| compound | space group | theory | absorption cross section per particle volume (C_abs/V) for a small sphere immersed in water, 400 to 700 nm [μm²/μm³] | absorption cross section per particle volume (C_abs/V) for a small sphere immersed in water, 700 to 1350 nm [μm²/μm³] |
|---|---|---|---|---|
| B1 Hf4 Te5 | C2/m, monoclinic | r2SCAN+rVV10 | 15 | 6.8 |
| Ca2ZnGe2 | C2/m | r2SCAN meta-GGA | 9.0 | 3.4 |
| Cu7 Mg2 Y3 | R-3m, rhombohedral | r2SCAN meta-GGA | 30 | 4.3 |
| Au2 Pd3 Sn8 | Cmmm, orthorhombic | r2SCAN meta-GGA | 17 | 2.3 |
| As1 Ca1 P1 Ru2 | I4mm, tetragonal | r2SCAN meta-GGA | 16 | 6.8 |
| Bi3 Ca2 Pd2 | C2/m, monoclinic | r2SCAN+rVV10 | 19 | 5.6 |
| CuZn2Ga | Pmmn | r2SCAN meta-GGA | 6.5 | 2.9 |
| L11 PdAg | R-3m, rhombohedral | r2SCAN meta-GGA | 21 | 5.6 |
| Sc2ZrCu9 | R-3m | r2SCAN meta-GGA | 22 | 4.4 |
| B2 Hf1 Mn2 | I4/mmm, tetragonal | r2SCAN meta-GGA | 9.7 | 3.7 |
| Al3 La2 Ru1 | R-3m, rhombohedral | r2SCAN meta-GGA | 14 | 4.2 |
| Ag1 Ga2 La8 | C2/m, monoclinic | r2SCAN meta-GGA | 16 | 3.9 |
| Al2 Ni1 | I4/mmm, tetragonal | r2SCAN meta-GGA | 19 | 7.0 |
| AgAl3 | P2/c | r2SCAN meta-GGA | 7.1 | 1.6 |
| C4 Ir1 Y3 | C2/m, monoclinic | r2SCAN meta-GGA | 19 | 6.2 |
| Bi1 Rh1 Zr6 | Pm-3, cubic | r2SCAN meta-GGA | 17 | 2.8 |
| Ca1 La1 S4 Y2 | P2/m, monoclinic | r2SCAN meta-GGA | 47 | 11 |
| Al2 Ga2 Sn1 | I4/mmm, tetragonal | r2SCAN meta-GGA | 4.6 | 1.7 |
| Sn1 Te1 Y1 | P4/nmm, tetragonal | r2SCAN+rVV10 | 17 | 6.5 |
| As3 Hf1 La2 Rh4 | P-4m2, tetragonal | r2SCAN meta-GGA | 11 | 4.8 |
| Ca1 In3 Rh2 | Cmcm, orthorhombic | r2SCAN meta-GGA | 23 | 7.0 |
| Ce7Ni3 | P63mc | r2SCAN meta-GGA | 13 | 3.9 |
| Ba2Sr2Au3 | I213 | r2SCAN meta-GGA | 60 | 5.7 |
| NbMo2B4 | Immm | r2SCAN meta-GGA | 17 | 3.1 |